Calculated properties

bcc Cs was studied in r2SCAN+D3(BJ)+SOC, where its density of states within about 0.2 eV of the Fermi level equals 1.174 states/eV per atom and its mean Fermi velocity equals 6.100 10⁵ m/s.
tetragonal Fe6Al2C (space group P4/mmm) was studied in r2SCAN, where its density of states within about 0.2 eV of the Fermi level equals 0.622 states/eV per atom, its spin polarisation near the Fermi level equals -12.87 % and its largest spin moment on one atom equals 2.572 μB.
Within MS2, an ultrathin sheet of AlSb is found to have a density of states within about 0.2 eV of the Fermi level of 0.478 states/eV per atom.
Within PBE, orthorhombic NiSi (space group Pnma) (+2% strain along the [001] axis, no transverse cell relaxation) is found to have a density of states within about 0.2 eV of the Fermi level of 0.308 states/eV per atom, an energy relative to the unstrained cell of 3.230 meV/atom and a uniaxial stress, positive in tension of 4.193 GPa.
PtHg3Se3Te (space group P4/mmm) was studied in PBE (remark: doubtful), where its density of states within about 0.2 eV of the Fermi level equals 0.457 states/eV per atom.
Within PBEsol, rhombohedral Pt3NiAl4 (space group R3) (biaxial ε∥ = +1%, (0001) plane) is found to have a density of states within about 0.2 eV of the Fermi level of 0.196 states/eV per atom, an energy relative to the unstrained cell of 2.752 meV/atom and a mean in-plane stress, positive in tension of 3.080 GPa.
Within r2SCAN, monoclinic Ni3Sn2Bi2 (space group Cm) (+2% strain along the [100] axis, no transverse cell relaxation) is found to have a density of states within about 0.2 eV of the Fermi level of 0.504 states/eV per atom.
trigonal NbSi3C2Ge2 (space group P3m1) was studied in GFN1-xTB (tight binding), where its density of states within about 0.2 eV of the Fermi level equals 0.722 states/eV per atom.
Within PBEsol, InGaAs2 (space group R-3m) (on the lattice of InGaSb2) is found to have a density of states within about 0.2 eV of the Fermi level of 0.704 states/eV per atom and a mean Fermi velocity of 6.558 10⁵ m/s.
Within TPSS, hexagonal Ni2In (at a pressure of 8 GPa) is found to have a density of states within about 0.2 eV of the Fermi level of 0.644 states/eV per atom.
Within LDA, tetragonal Co2PdPtCu4 (space group P4mm) (fixed Co2NiPtCu4 cell) is found to have a density of states within about 0.2 eV of the Fermi level of 0.768 states/eV per atom, a spin polarisation near the Fermi level of -50.45 % and a largest spin moment on one atom of 1.634 μB.
monoclinic Ti2IrPdSi4 (space group Pm) was studied in r2SCAN+rVV10, where its density of states within about 0.2 eV of the Fermi level equals 0.395 states/eV per atom.
ScMn2Sb2 (space group P-3m1) (+2.4% biaxial strain in the (0001) plane) was studied in PW91, where its density of states within about 0.2 eV of the Fermi level equals 0.828 states/eV per atom and its largest spin moment on one atom equals 3.311 μB.
cubic CoNiSi (space group F-43m) was studied in PBEsol, where its density of states within about 0.2 eV of the Fermi level equals 1.498 states/eV per atom, its mean Fermi velocity equals 2.035 10⁵ m/s, its spin polarisation near the Fermi level equals -61.89 % and its largest spin moment on one atom equals 1.062 μB.
Within PBEsol, tetragonal BaPbGe2O6 (space group P4/mmm) (remark: doubtful) is found to have a density of states within about 0.2 eV of the Fermi level of 0.034 states/eV per atom.
Within optB88-vdW, rhombohedral Fe3Co4 (space group R-3m) ([11-20] axis strained uniaxially by +0.8%) is found to have a density of states within about 0.2 eV of the Fermi level of 1.563 states/eV per atom.
Within r2SCAN, hexagonal BeAl (space group P-6m2) is found to have a density of states within about 0.2 eV of the Fermi level of 0.369 states/eV per atom and a mean Fermi velocity of 12.14 10⁵ m/s.
orthorhombic Mn2Fe3Pt3 (space group Pmm2) was studied in LDA (remark: doubtful), where its density of states within about 0.2 eV of the Fermi level equals 1.144 states/eV per atom, its spin polarisation near the Fermi level equals 19.73 % and its largest spin moment on one atom equals 2.504 μB.
Within PBEsol, orthorhombic ScTi3N4 (space group Cmmm) is found to have a density of states within about 0.2 eV of the Fermi level of 0.372 states/eV per atom.
Within rev-vdW-DF2, SnReSe4 (space group P-6m2) is found to have a density of states within about 0.2 eV of the Fermi level of 0.569 states/eV per atom.
WMoN2 (space group P3m1) (+2% biaxial strain in the (10-10) plane) was studied in rVV10, where its density of states within about 0.2 eV of the Fermi level equals 0.731 states/eV per atom, its energy relative to the unstrained cell equals 12.60 meV/atom and its mean in-plane stress, positive in tension equals 8.534 GPa.
tetragonal FeCoB2 (space group I-4m2) (+1% strain along the [100] axis, no transverse cell relaxation) was studied in PBEsol, where its density of states within about 0.2 eV of the Fermi level equals 0.563 states/eV per atom, its spin polarisation near the Fermi level equals -44.59 %, its largest spin moment on one atom equals 1.513 μB, its energy relative to the unstrained cell equals 1.082 meV/atom and its uniaxial stress, positive in tension equals 4.420 GPa.
RbCuTaN2 (space group P-4m2) was studied in vdW-DF-cx, where its density of states within about 0.2 eV of the Fermi level equals 0.586 states/eV per atom.
orthorhombic Sr2GaAl2Ge (space group Pmm2) (+1.5% equibiaxial strain in (100), other strain components zero) was studied in PW91, where its density of states within about 0.2 eV of the Fermi level equals 0.336 states/eV per atom.